{"formula": "fluorine-terminated m-HfO₂(1̄11) with a F surface density of 18.3 nm⁻²", "case": "ligand transfer F* + BBr3 → Br* + BFBr2, which hands Br to a top Hf atom (originally bonded to 5 F and 3 O), 1.31 nm² cell", "xc": "r2SCAN+rVV10", "remark": "the starting site has a lower form; the surface is metastable, as it has a lower form", "atomic charge of the reacting Hf atom at the transition state from Bader analysis [e]": 2.77, "atomic charge of the reacting F atom at the transition state from Bader analysis [e]": -0.87, "atomic charge of the reacting B atom at the transition state from Bader analysis [e]": 1.89, "atomic charge of the reacting Br atom at the transition state from Bader analysis [e]": -0.48}